We ran HSE06 hybrid DFT on Pd3Zn (Pm-3m) (+0.75% biaxial strain in the (001) plane) and found that its density of states within about 0.2 eV of the Fermi level is 0.749 states/eV per atom, its mean Fermi velocity is 4.475 10⁵ m/s, its energy relative to the unstrained cell is -0.459 meV/atom and its mean in-plane stress, positive in tension is -0.505 GPa.
When cubic TiV3C4 (Pm-3m) is calculated with PET-OMAD-S (machine-learned potential), the volume is 9 Å³ per atom.
When monoclinic NiCu5 (P2/m) is calculated with DFT-LDA (remark: doubtful: it includes the strain energy of another functional's geometry), the formation energy is 0.0 eV per atom.
We ran DFT (PBEsol) on NiPdAg4 (Pmmm) (remark: without LO-TO splitting) and found that its highest zone-center phonon frequency is 205 cm⁻¹.
When triclinic Na2YAgI2Br4 (P1) is calculated with WC, the formation energy is -1.5 eV per atom.
We ran DFT (PBEsol) on tetragonal Cs2HfCl4Br2 (I4/mmm) and found that its lowest optical phonon at the zone centre (negative if imaginary) is 30.76 cm⁻¹, its mean electronic relative permittivity is 3.162, its long-wavelength refractive index (mean over directions) is 1.778 and its birefringence (extraordinary less ordinary index) is 0.035.
When trigonal PbSi6C (P3m1) is calculated with AM05, the density of states within about 0.2 eV of the Fermi level is 0.231 states/eV per atom.
We ran SCAN+rVV10 on orthorhombic TaNbRu3 (Cmcm) and found that its volume is 15 Å³ per atom.
When rhombohedral B5P3Sb2 (R3m) (+3% biaxial strain in (0001), no Poisson relaxation) is calculated with DFT (PBEsol) (remark: without LO-TO splitting), the highest zone-center phonon frequency is 764 cm⁻¹.
When orthorhombic Zr4C3O (Cmmm) is calculated with DFT (PBEsol), the resistivity at 300 K is 16 μΩ cm.
We ran HSE06 hybrid DFT on hexagonal Mo4SiC2P (P-6m2) and found that its calculated band gap is 0.0 eV.
When rhombohedral Ga4AlN2As3 (R3m) is calculated with HSE06 hybrid DFT, the density of states within about 0.2 eV of the Fermi level is 0.073 states/eV per atom.